Calculated properties

| crystal | case | method | remark | core-level Hf 4f7/2 binding energy (from the vacuum level of the adsorbate-free surface, calibrated to one measured line) [eV] |
|---|---|---|---|---|
| surface-hydroxylated m-HfO2(-111) (2.3 OH_t and 2.3 OH_br per nm²) | surface Hf atom (bonded to 6 O, and to O of the adsorbate; 1.5 Å below the adsorbate-free surface's top heavy atom) beside intact adsorbed AlMe2(OiPr), adsorption density 0.76 nm⁻² | r2SCAN ΔSCF on r2SCAN+rVV10 geometries | its lab check passed, but had no case like this; its calibration, in a metal, may not carry over; less sure for a transition metal in a compound | 21.47 |